Simulation summary

trigonal tantalum vanadium tin selenide Ta<sub>2</sub>VSnSe<sub>8</sub> (P3m1) was studied in optB88-vdW, where its net spin moment equals 0.09 Bohr magnetons per atom.
monoclinic SmHO<sub>2</sub> (P2<sub>1</sub>/m) was studied in PBEsol, where its bulk elastic modulus equals 99 GPa.
Within LDA (VWN), tetragonal NbMoPt<sub>6</sub> intermetallic (P4/mmm) (under biaxial strain of -0.5% in the (001) plane) is found to have a net spin moment of 0.15 Bohr magnetons per atom.
CaLa3Pt2Si2 (Pm) was studied in HSE06, where its density of electronic states g(E) within roughly 0.4 eV on either side of the Fermi level equals 0.568 states/eV per atom.
Within LAK, monoclinic ordered NbAs<sub>0.5</sub>P<sub>0.5</sub> (Cm) (+3% [001] uniaxial strain) is found to have a density of electronic states g(E) within roughly 0.4 eV on either side of the Fermi level of 0.240 states/eV per atom.
Within PET-OMAD-S (machine-learned potential), Cd4HgZnSe6 (P3m1) is found to have an atomic volume of 27.3 Å³ per atom.
Within PBEsol, trigonal Cs<sub>2</sub>NiTeO<sub>6</sub> (P-3m1) (with the lattice vectors of Cs<sub>2</sub>PdTeO<sub>6</sub>) is found to have a bulk elastic modulus of 30 GPa.
SrGaB2O6 (R-3) was studied in MACE-MPA-0 (machine-learned potential), where its formation energy from the elements equals -2.44 eV per atom.
Within LDA, trigonal Sn<sub>3</sub>HfS<sub>3</sub>Se<sub>5</sub> (P3m1) is found to have a median ħω of optical transitions of 3.860 eV.
Within PBEsol, monoclinic TiCo<sub>2</sub> intermetallic (C2/m) is found to have a density of electronic states g(E) within roughly 0.2 eV on either side of the Fermi level of 1.053 states/eV per atom, a spin polarization ratio near the Fermi energy of -0.56 %, a Voigt–Reuss–Hill shear modulus of 89.07 GPa, a VRH-averaged elastic modulus E of 234.4 GPa, an isotropic Poisson ratio (VRH) of 0.316 and a longitudinal sound velocity v<sub>l</sub> (polycrystalline) of 6.447 km s⁻¹.
Within PET-OMat-S (machine-learned potential), monoclinic Ga<sub>4</sub>B<sub>2</sub>N<sub>4</sub>AsP (Cm) is found to have a formation energy from the elements of -0.34 eV per atom.
orthorhombic MgCuSn<sub>2</sub> intermetallic (Cmcm) was studied in PBEsol, where its formation energy from the elements equals -0.07 eV per atom.
Within r²SCAN, HfV2C2 (R-3m) (-3% uniaxial strain along [11-20]) is found to have a density of electronic states g(E) within roughly 0.2 eV on either side of the Fermi level of 0.330 states/eV per atom, a ΔE vs. the undeformed cell of 13.61 meV atom⁻¹ and a uniaxial stress (tension positive) of -12.79 GPa.
Within PET-MAD-S 1.6 (machine-learned potential), Cd3Mg4SSe6 (Cm) is found to have a Voigt–Reuss–Hill shear modulus of 17.18 GPa, a VRH-averaged elastic modulus E of 46.17 GPa, an isotropic Poisson ratio (VRH) of 0.344, a longitudinal sound velocity v<sub>l</sub> (polycrystalline) of 4.163 km s⁻¹, a polycrystalline shear wave velocity of 2.032 km s⁻¹ and a θ<sub>D</sub> from the mean sound velocity of 227.1 K.
tetragonal Mn<sub>5</sub>Ni intermetallic (P4/mmm) was studied in r²SCAN (remark: doubtful), where its theoretical band gap equals 0.00 eV.
tetragonal Ag<sub>5</sub>Pt<sub>2</sub> intermetallic (I4/mmm) (with the lattice vectors of Ag<sub>5</sub>Cu<sub>2</sub>) was studied in r²SCAN, where its bulk elastic modulus equals 190 GPa.
Within PET-OMat-S (machine-learned potential), tetragonal KCu<sub>4</sub>Bi<sub>3</sub> intermetallic (P4/mmm) (remark: without LO-TO splitting) is found to have a highest Γ-point phonon frequency of 161 cm⁻¹.
Within PET-OMAD-S (machine-learned potential), monoclinic ordered Ga<sub>2</sub>Al<sub>1.5</sub>In<sub>0.5</sub>As<sub>3</sub>Bi (Cm) is found to have a formation energy from the elements of -0.18 eV per atom.
Within r²SCAN, tetragonal Al<sub>4</sub>Ni<sub>3</sub>Ag intermetallic (P-4m2) (uniaxial strain ∥ [001]: +1.6%, transverse dimensions constant) is found to have a theoretical band gap of 0.00 eV.
monoclinic C<sub>12</sub>Cl<sub>8</sub>N<sub>4</sub>Se<sub>2</sub> (C2/m) was studied in TASK, where its theoretical smallest direct gap equals 0.282 eV.
Within rev-vdW-DF2, trigonal In<sub>3</sub>TeS<sub>2</sub> (P-3m1) is found to have a density of electronic states g(E) within roughly 0.4 eV on either side of the Fermi level of 0.280 states/eV per atom.
Within r²SCAN, tetragonal Zr<sub>3</sub>W<sub>2</sub> intermetallic (I4/mmm) is found to have a volumetric mass density of 10.74 g/cc, an average distance from each atom to its closest neighbor of 2.852 Å, an a-axis length of 3.390 Å, a c-axis length of 17.25 Å and an average distance from the Zr site to its first coordination shell of 3.141 Å.
rhombohedral Al<sub>4</sub>NAs<sub>2</sub>Sb (R3m) was studied in MACE-MPA-0 (machine-learned potential) (remark: without LO-TO splitting), where its highest Γ-point phonon frequency equals 674 cm⁻¹.
Within HSE06, tetragonal ordered NiGe<sub>0.25</sub>Si<sub>0.75</sub> (P4mm) is found to have an atomic volume of 11.7 Å³ per atom.